DFT results

When In5P2As2Sb in #44 is calculated with GGA-PBE, the lowest ω_opt(Γ) (< 0 if imaginary) is 39.10 cm^-1.